DFT results

Calculations on the reaction Ru(cymene)(tmm)* → Ru(CH2C(CH)CH2)(cymene)* + H* on Ru(0001) precovered with 5.0 H per nm² (1.59 nm² cell, cymene: p-cymene, tmm: trimethylenemethane) with harmonic transition-state theory on optB88-vdW//rev-vdW-DF2 (remark: the same calculation in rev-vdW-DF2 missed its lab check on clean surfaces' barriers; the search may have missed a lower arrangement of the layer; may be too fast, as any rise to the separated fragments isn't counted) yield a log10 of the forward rate coefficient in s⁻¹ at 200 °C of 8.5, a log10 of the forward rate coefficient in s⁻¹ at 300 °C of 9.4 and a log10 of the forward rate coefficient in s⁻¹ at 400 °C of 10.0.

Calculations on CH3NH* dissociation into CH3* and NH* on Mo(111) with harmonic transition-state theory on rev-vdW-DF2 (remark: this method missed its lab check on barriers) yield a log10 of the forward rate coefficient in s⁻¹ at 200 °C of -2.2, a log10 of the forward rate coefficient in s⁻¹ at 300 °C of 0.5, a log10 of the forward rate coefficient in s⁻¹ at 400 °C of 2.4 and a log10 of the reverse rate constant in s⁻¹ at 300 °C, per site at unit coverages of -5.7.